Computed values

With optB88-vdW//rev-vdW-DF2, we obtain for MoCp2Cl2 adsorbed on Mo(110) precovered with 9.1 O per nm² (lateral cell area: 1.75 nm²) (remark: the same calculation in rev-vdW-DF2 missed its lab check on clean surfaces) an Ead (negative = bound) of -2.63 eV.
With DD-PBE0 on r2SCAN geometries, we obtain for an Fe atom inserted into amorphous HfO₂ (εF = Eg/2, referenced to the VBM) (remark: not checked against measurements; a learned potential made the glass) an energetically favored charge state of 2 e.
With HSE06, we obtain for zinc incorporated on the gallium sublattice adjacent to iron incorporated on the gallium sublattice in β-Ga₂O₃ (charge +2, spin 3, on the Ga site with 4 O at a mean 1.84 Å and the Ga site with 6 O at a mean 2.00 Å, about C1 symmetry, nucleus: Zn with 4 O at 1.89 to 2.00 Å, part of the defect, 3.3 Å from the atom with the most spin) (remark: the ground state is unsure) a ⁶⁷Zn quadrupolar coupling constant CQ of -23.2 MHz, an EFG asymmetry parameter η of 0.13, a site spin magnetisation (Voronoi-cell integration) of 0.007 electrons, a spin-up minus spin-down s occupation in the atom's PAW sphere of -0.003 electrons, a Np↑ − Np↓ in the atom's PAW sphere of -0.007 electrons and a Nd↑ − Nd↓ in the atom's PAW sphere of 0.017 electrons.
Calculations on interstitial Fe in zinc-blende GaAs in F-43m (charge +1, spin 3/2, about C3v symmetry, nucleus: Fe with 4 Ga at 2.56 to 2.62 Å and 6 As at 2.78 to 2.89 Å, part of the defect and with the most spin) with PBEsol on HSE06 geometries yield a site spin magnetisation (Voronoi-cell integration) of 2.672 electrons.
With r²SCAN, we obtain for Co migration by the vacancy mechanism in OsAl in Pm-3m (on Os's site, paired with a vacancy of Os) a cobalt Bader net charge in the minimum-energy state of -1.09 e, a magnetic moment of the cobalt atom in the minimum-energy configuration of 0.63 Bohr magnetons, a relaxation volume in the lowest-energy state of -4.7 Å^3, a closest Co-Al contact in the lowest-energy structure of 2.54 angstrom and a closest Co-Os contact in the lowest-energy structure of 2.96 angstrom.
Calculations on an ordered monolayer of the phosphonic acid C18H39O3P (R-PO(OH)2 → RPO3H* + ½ H2, R = octadecyl) on bare Pt(111) (3.75 molecules per nm², 1 per cell) with BEEF-vdW on rev-vdW-DF2 geometries (remark: this kind of calculation missed its lab check; such changes were mostly too negative) yield a work function change upon coating of -1.60 eV.
Calculations on a wurtzite Al₀.₆₇Sc₀.₃₃N (0001) film on a Pt(111) bottom contact and under an Au(111) top contact, electrodes shorted (8 cation planes thick, ordered alloy with zigzag chains of the rarer cation, fcc Pt and fcc Au strained to fit the film, abrupt single-domain model, polarized toward the top interface, planes counted from the interface that the polarization points away from) with r2SCAN+rVV10 (remark: not checked against measurements) yield an out-of-plane polar cation–anion displacement δz in cation plane 7 of 0.48 angstrom and an out-of-plane polar cation–anion displacement δz in cation plane 8 of 0.54 angstrom.
With ωB97M-V/SMD//B3LYP-D4, we obtain for the aqueous cleavage of the Si-Sb bond of SiH2(OH)-SbH2 (a cluster model of antimony-doped silicon) by HF with H3O⁺ (3 additional explicit water molecules, 1 M preassociated etchant, associative pathway) (remark: this method missed its lab check; the change with temperature is unreliable) an overall free-energy barrier ΔG‡ (80 °C, largest climb from the reactants or any earlier minimum) of 80.6 kJ mol⁻¹ and a log10 of the reaction rate per bond in 1/s from the Eyring equation at 80 °C with the preassociated etchant complex at 1 M of 0.9.
With PBEsol, we obtain for 4-atom Zn cluster on the Ag(111) surface (adsorbed without reacting with the surface) (remark: the same calculation in r2SCAN+rVV10 missed its lab check) a flat-lying to heaped or upright conversion energy of 0.34 eV.
Calculations on HCHO(a) → HCO(a) + H(a) on the Ru(0001) surface with a preadsorbed fluorine density of 11.8 atoms/nm² (lateral cell area: 1.02 nm²) with harmonic transition-state theory on rev-vdW-DF2 (remark: this method missed its lab check on clean surfaces' barriers; the barrier may be far too high, as the path may not begin at the reactant's lowest pose) yield a log10 k_fwd (s⁻¹) at 200 °C of 3.3, a log10 k_fwd (s⁻¹) at 300 °C of 5.1, a log10 k_fwd (s⁻¹) at 400 °C of 6.3 and a log10 of the reverse reaction rate per site in s⁻¹ at unit coverages and 300 °C of 12.4.
With r²SCAN, we obtain for a Zn atom (bonded to 4 O; 2.69 Å from the defect) at interstitial H (charge -1; as a hydroxyl; nearest metals Zn at 2.4 Å, Zn at 2.5 Å, Ga at 2.6 Å, Ga at 2.7 Å and Zn at 2.7 Å) in Ga-Zn-O in the amorphous phase (Ga:Zn at. ratio 1:1) (remark: such values missed their lab check; a learned potential made the glass; metals trap two of the electrons; includes a lasting rearrangement of the glass; the sign means little, as η is near 1) an electric quadrupole interaction constant C_Q(⁶⁷Zn) of 20.0 MHz and an EFG asymmetry parameter η of 0.90.
With r²SCAN, we obtain for an In atom (neighbours O at 2.10, 2.13, 2.14 and 2.15 Å; H at 1.85 Å; nearest metal In at 3.15 Å; 1.85 Å from the defect) at an O vacancy with one H 2.5 Å away (charge -1; as H on metal; the missing O was bonded to 4 In; the metals nearest to the vacant site are In at 1.9 Å, In at 2.0 Å, In at 2.0 Å, In at 2.4 Å and In at 3.7 Å) in amorphous multicomponent oxide with In, Ga and Zn cations in a mole ratio of 4:1:1 (remark: such values missed their lab check, which had only other elements; a learned potential made the glass; the structure isn't a minimum in HSE06; it may ionize in a larger cell; metals trap two of the electrons, and in HSE06 such forms are almost never as stable as charge +1; includes a lasting rearrangement of the glass; the sign means little, as η is near 1) a ¹¹⁵In NMR quadrupolar coupling parameter C_Q of 237 MHz and an EFG asymmetry parameter η of 0.93.